formula & space group & theory & 450 nm reflectance [%] & 550 nm reflectance [%] & 633 nm reflectance [%] & 650 nm reflectance [%] \\
\hline
Y-Ru-Zn compound Y$_2$Ru$_2$Zn$_3$ & C2/m & DFT-r2SCAN & 54 & 52 & 54 & 54 \\
lanthanum nickel gold germanide (LaNiAuGe$_2$) & I$\bar{4}$m2 & DFT-r2SCAN & 47 & 48 & 45 & 45 \\
Yb-Zn compound Yb$_3$Zn$_{11}$ & Immm & DFT-r2SCAN & 62 & 63 & 71 & 71 \\
Nb2RuPd6 & C2/m & DFT-r2SCAN & 60 & 61 & 61 & 60 \\
tantalum sulfide (Ta$_2$S) & Pbcm & DFT-r2SCAN & 49 & 52 & 53 & 54 \\
Ti-Mo-Ir compound Ti$_2$MoIr & P4/mmm & DFT-r2SCAN & 57 & 60 & 63 & 64 \\
scandium hafnium zirconium oxide (ScHfZr$_2$O) & P4/mmm & DFT-r2SCAN & 60 & 58 & 58 & 58 \\
Pd$_3$ErS$_4$ & Pm-3n & DFT-r2SCAN & 38 & 39 & 42 & 41 \\
Zr-Ta compound Zr$_3$Ta & Pmmn & DFT-r2SCAN & 53 & 51 & 56 & 58 \\
AuIr$_2$Y$_6$Te$_3$ & C2/m & r2SCAN+rVV10 & 35 & 30 & 27 & 30 \\
Ni-Pt-Al compound Ni$_2$PtAl$_3$ & P$\bar{3}$m1 & DFT-r2SCAN & 47 & 36 & 34 & 37 \\
Ni-Ir-Cu compound NiIrCu$_2$ & C2/m & DFT-r2SCAN & 61 & 65 & 66 & 67 \\